gaseous TaCl4(Me-amd)⁺ (doublet, cation of: tetrachloro(N,N'-dimethylacetamidinato)tantalum) was studied in ωB97X-D3(BJ), where its Hirshfeld atomic charge of Ta equals 0.62 e, its Hirshfeld q_min(Cl) equals -0.12 e, its most positive chlorine Hirshfeld atomic charge equals -0.04 e, its ligand charge (Hirshfeld), N,N'-dimethylacetamidinate equals 0.70 e, its Hirshfeld spin population on the Ta atom equals 0.00 and its lowest Hirshfeld atomic spin density among the Cl atoms equals 0.00.